{"compound": "GdAlO3", "space_group": "R-3c", "method": "LDA (VWN)", "largest single-site spin moment (m_max) [Bohr magnetons]": 6.909, "measured": "GdAlO3 (Pnma): ordered moment = 6.1 μB (for Gd, below 0.83 of the Néel temperature, neutron diffraction)"}
{"compound": "Sr2CuO2F2", "space_group": "#139", "method": "MACE-MPA-0 (machine-learned potential)", "remark": "without LO-TO splitting", "highest Γ-point phonon frequency [cm⁻¹]": 414}
{"compound": "ordered Sn0.125Si0.375Ge0.5", "space_group": "#6", "method": "HSE06", "formation energy referenced to the Pmna phases of SnGe and SiGe [meV/atom]": 31.42}
{"compound": "intermetallic Cr4Ru", "space_group": "#87", "system": "-1% biaxial strain in the (001) plane", "method": "PET-OMAD-S (machine-learned potential)", "remark": "without LO-TO splitting", "highest Γ-point phonon frequency [cm⁻¹]": 307}
{"compound": "FrGaO2", "space_group": "I-42d", "method": "PBEsol", "remark": "without LO-TO splitting", "highest Γ-point phonon frequency [cm⁻¹]": 784}
{"compound": "Cu2NiAl3", "space_group": "P4/mmm", "method": "optB88-vdW", "lowest zone-center optical phonon frequency (negative if imaginary) [cm⁻¹]": 109.0}
{"compound": "lanthanum scandium oxide La5ScO9", "space_group": "#8", "method": "r2SCAN", "atomic volume [Å3/atom]": 16.0}
{"compound": "intermetallic Hf3W2", "space_group": "#166", "method": "RPA@r2SCAN", "formation energy from the elements [eV per atom]": 0.06}
{"compound": "NbMo2SiC4", "space_group": "P3m1", "method": "LAK", "atomic volume [Å3/atom]": 12.6}
{"compound": "calcium ruthenium tin germanide CaRu3SnGe", "space_group": "#187", "method": "r2SCAN", "electronic DOS in a window of about ±0.2 eV centered on the Fermi energy [states/eV per atom]": 0.823, "electron spin polarization in an energy window around EF [%]": -51.43, "largest single-site spin moment (m_max) [Bohr magnetons]": 0.864}
{"compound": "1T-platinum diselenide", "space_group": "#164", "system": "+1% uniaxial strain along [11-20]", "method": "r2SCAN+D3(BJ)", "lowest zone-center optical phonon frequency (negative if imaginary) [cm⁻¹]": 174.0}
{"compound": "BaAuO2", "space_group": "C2/m", "method": "PBEsol", "modulus of rigidity (Hill average) [GPa]": 26.00, "Hill-averaged Young's modulus [GPa]": 70.64, "Poisson's ratio (Hill)": 0.358, "polycrystalline longitudinal sound velocity [km s⁻¹]": 3.690, "vt (polycrystal) [km s⁻¹]": 1.734}